DFT results

TaN(001)/a-HfO2/TaN(001) (+4.8 O/nm²), O atom (bonded to 1 Ta at 1.97 Å and 2 Hf at 2.02 to 2.32 Å; 2.1 Å into the amorphous HfO2 from the electrode's outer plane) in a stack; r2SCAN (remark: one small model of the interface; the stack has a lower, rebuilt form); ground-state Bader charge of O: -1.27 e; on-site electron population difference, core-hole state minus ground state, in bands within ~1 eV of E_F: 0.00
baddeleyite-type HfO2, native oxygen interstitial neighboring a titanium dopant on a hafnium site, charge 0, on the O site with 3 Hf at 2.04 to 2.14 Å; r2SCAN (remark: such values missed their lab check); O 1s XPS binding energy shift from the pristine host (initial-state approximation, one atom 3.0 Å away from the defect center): -0.13 eV; O 1s XPS binding energy shift from the pristine host (initial-state approximation, one atom 3.2 Å away from the defect center): 0.12 eV; O 1s XPS binding energy shift from the pristine host (initial-state approximation, one atom 3.3 Å away from the defect center): 0.12 eV; O 1s XPS binding energy shift from the pristine host (initial-state approximation, one atom 3.4 Å away from the defect center): -0.05 eV; O 1s XPS binding energy shift from the pristine host (initial-state approximation, one atom 3.5 Å away from the defect center): -0.04 eV; O 1s XPS binding energy shift from the pristine host (initial-state approximation, one atom 3.8 Å away from the defect center): -0.15 eV
a-In2O3, O atom (neighbours In at 2.12 Å (which has 4 O), In at 2.14 Å (5 O), In at 2.17 Å (6 O)), defect-free, quenched sample 3; HSE06 ΔSCF on r2SCAN geometries (remark: not checked against measurements; a learned potential made the glass); ΔE_B(O 1s) with respect to the pristine-film O average: -0.29 eV
adsorbate-free anatase TiO2(101), ordered monolayer of the thiol C11H24OS (R-SH → RS* + H*, R = 11-hydroxyundecyl, H* on a surface anion), 2.58 molecules per nm², 1 per cell; rev-vdW-DF2 (remark: this kind of calculation missed its lab check; such tilts were far too large; protons moved, so the layer isn't quite the equation's product); θ_tilt of the chains (vs surface normal): 63 degrees
dimerized Ge(100) slab (2×1 reconstruction, one terminal H per dimer atom), band of the N-C stretch of CH3 bonded to N (mixed with the C-C stretch of CH3 bonded to C; skeletal bend at Hf bonded to Ge and three N; the lower in wavenumber of 2 such; 3 modes per cell) at the reacting site after the step Ge-H* + Hf(NEtMe)4 → Ge-Hf(NEtMe)3* + HNEtMe, 1.3 nm² cell; rev-vdW-DF2 (remark: the product may have lower forms); intensity-weighted mean harmonic frequency: 993 cm-1
a-InGaZnO4 model prepared by cooling at 3 K/ps, Zn atom (bonded to 4 O; 2.43 Å from the defect) at interstitial H (charge -1; as a hydroxyl; nearest metals Zn at 2.4 Å, Ga at 2.5 Å, In at 2.6 Å, In at 2.7 Å and Zn at 3.0 Å); r2SCAN (remark: not checked against measurements; a learned potential made the glass; it may ionize in a larger cell; metals trap two of the electrons, and in HSE06 such forms are almost never as stable as charge +1; includes a lasting rearrangement of the glass; without the cell's charged background, about 0.2 eV higher per unit of positive charge; with the core hole its sign may differ); ΔE_B(Zn 1s, initial state) with respect to the pristine-film Zn average: 0.53 eV; initial-state ΔBE(Zn 1s) vs. the same atom without the defect: 0.34 eV
dissociation of gas-phase RuI(CO)3⁺ into Ru(CO)3⁺ and I; ωB97M-V//ωB97X-D3(BJ) (remark: not checked against measurements); E_diss at 0 K: 1.78 eV
[Bi(CH3N5)(OH)(H2O)5]2+ (solvent: water), distorted pentagonal bipyramidal, singlet, ligand bound by 1 ring N, protonated at ring N; ligand, in any protonation state: 5-aminotetrazolate; B3LYP-D4/C-PCM with no outer waters; bond distance from Bi to the endocyclic N atom of the ligand: 2.477 Å; Bi–O(hydroxo) bond length: 2.149 Å; min. Bi–water bond length: 2.504 Å; longest Bi–O(aqua) distance: 2.811 Å
surface reaction cyclo[C(CH2CH3)CH2CH2CHCHCH](ads) → cyclo[C(CH2CH3)CH2CHCHCHCH](ads) + H(ads) on Mo(110); r2SCAN+rVV10//rev-vdW-DF2 (remark: the same calculation in rev-vdW-DF2 missed its lab check); E_a from the adsorbed reactant: 0.21 eV; transition-state level on the energy profile, with the gas-phase reactant as zero: -2.84 eV
amorphous SiO2 with 4.1×10¹⁴ OH/cm², tris(dimethylamino)silane adsorbed on a full inhibitor layer of (dimethylamino)trimethylsilane (bound by SiMe3(NMe2) + H* → SiC3H9* + C2H7N; 2.8 per nm²), 1.45 nm² cell, gas at 10 Pa; transition-state theory on ωB97M-V//r2SCAN+rVV10 (remark: not checked against measurements; one patch of a glass that a learned potential made; the slab has a lower form; with estimated vibrations); base-10 logarithm of the equilibrium fractional coverage of the intact adsorbate at 250 °C, without reactions: -8.2
otherwise H-covered Si(001)-2×1, cell's unreacted Si-H bonds (14, held in place) around the step Cl* + H* → HCl(g) (with one atom from each of two neighbouring top atoms that aren't dimerised (SiH-Cl and SiH-H); each site atom also has an outer H), 2.4 nm² cell; PBEsol Born charges (remark: not checked against measurements; the product may have lower forms; rough, from few k-points); total integrated IR intensity of their stretching bands after the step (out-of-plane polarization): 187 km/mol
gaseous MoI5⁻, triplet, anion of: molybdenum pentaiodide; ωB97X-D3(BJ); smallest molybdenum–iodine internuclear separation (central atom to ligand): 2.585 Å; longest center-to-ligand Mo–I distance: 2.688 Å; smallest I–Mo–I valence angle: 90 degrees; maximum I–Mo–I valence angle: 180 degrees
clean copper (100) surface, ordered monolayer of the phosphonic acid C10H6F17O3P (R-PO(OH)2 → RPO3* + H2, R = 1H,1H,2H,2H-perfluorodecyl); rev-vdW-DF2 (remark: not checked against measurements; a small difference, which magnifies errors); reaction energy ΔE_r per molecule inserted into the monolayer (from 2.25 to 2.63 molecules/nm², negative if downhill): -2.2 eV; reaction energy ΔE_r per molecule inserted into the monolayer (from 2.63 to 3.16 molecules/nm², negative if downhill): -1.8 eV
amorphous phase of In-Ga-Zn-O with 3:1:2 cation stoichiometry, O atom (bonded to 1 In, 1 Ga and 1 Zn at 1.82 to 2.05 Å), defect-free, quenched sample 5; HSE06 on r2SCAN geometries (remark: such values missed their lab check; a learned potential made the glass); ¹⁷O quadrupole coupling constant (C_Q): 5.76 MHz
silicon dangling bond back-bonded to three silicon atoms near the interface of Si2N2O with Si(001), 1.0 Å into the Si from interface 2, total charge 0, reaction: Si• + H2 → Si-H + H; r2SCAN (remark: one path at one site in one model; the released atom ends up bonded, not free; an end point may not be fully relaxed; the path dips below its end; only H's modes are counted; the same calculation in HSE06 missed its lab check); ΔE_ZPE‡ (forward, H): -0.149 eV; change in forward barrier height due to zero-point energy, deuterated: -0.105 eV; ΔZPE of the reverse barrier with hydrogen: -0.121 eV; zero-point vibrational energy correction to the reverse activation barrier, deuterium isotope: -0.085 eV; zero-point energy contribution to ΔE of reaction, with hydrogen: -0.028 eV; ΔZPE of reaction for D: -0.020 eV
incoming H atom adsorbed on Ru(0001) with 9.8 CO per nm² already on the surface, 1.02 nm² cell; r2SCAN+rVV10//rev-vdW-DF2 (remark: the same calculation in rev-vdW-DF2 missed its lab check on clean surfaces); H2(g)-referenced formation energy: -0.57 eV; change in adsorbate binding energy from the clean surface (positive = weakened, negative = strengthened): 0.15 eV
Cu atom dissolved interstitially in amorphous Si2N2O, charge +1, mean over cells; r2SCAN (remark: a learned potential made the glass); Bader charge of copper (Cu) at the saddle point of the diffusion hop: 0.64 e; total magnetisation at the diffusion saddle point: 0 Bohr magnetons; NN distance of Cu (migration transition state, TS): 1.96 Å; deformation energy of the glass at the diffusion transition state: 0.67 eV
polar orthorhombic (Pca21) Hf0.5Zr0.5O2 with Al on 3.12% of the cation sites and F on 1.56% of the anion sites, stress-free, one quasi-random Zr16Hf15AlO63F cell; LDA (remark: not checked against measurements); average high-frequency dielectric constant ε_∞: 5.25
an extra Ba atom in organosilicate glass (SiCOH) with one methyl group to each Si, mean over cells' lowest sites; DD-PBE0 on r2SCAN geometries (remark: not checked against measurements; the glass is a bond-switching model); (2+/0) defect level above the top of the valence band: 5.91 eV
Ga-Zn-O in the amorphous phase (Ga:Zn at. ratio 1:5), O atom (bonded to 4 Zn; 2.92 Å from the defect) at interstitial H (charge -1; as H on metal; nearest metals Zn at 1.7 Å, Zn at 2.0 Å, Zn at 2.2 Å, Zn at 3.0 Å and Ga at 3.2 Å); LAK on r2SCAN geometries (remark: such values missed their lab check; a learned potential made the glass; usually not the lowest form at this charge); ¹⁷O quadrupole coupling constant (C_Q): 1.43 MHz
benzaldehyde adsorbed on β-Si3N4(0001) with 6.0 F and 6.0 NH per nm², coverage 0.67 per nm², intact; rev-vdW-DF2//r2SCAN+rVV10 (remark: not checked against measurements); ΔE_ads (negative means binding): -0.53 eV
gas-phase reaction InH2(tBu) → InH3 + Me2C=CH2; r2SCAN-D4//PBE0-D3(BJ) (remark: not checked against measurements); one-step activation enthalpy at 298 K: 131.5 kJ mol⁻¹
cation-deficient wurtzite Al0.75Sc0.25N with 2.08% of cation sites vacant to compensate O on 6.25% of anion sites, (0001) film at 0% biaxial strain, one quasi-random Al35Sc12N45O3 cell, single domain; PBEsol (remark: not checked against measurements); piezoelectric tensor element e33: 2.15 C/m²; piezoelectric tensor element e31: -0.68 C/m²; piezoelectric tensor element e15: -0.27 C/m²; e31,f piezoelectric coefficient of a substrate-clamped film: -1.81 C/m²
gaseous RhH(CO), name: carbonylhydridorhodium; ωB97M-V//ωB97X-D3(BJ); lowest-energy spin multiplicity: 1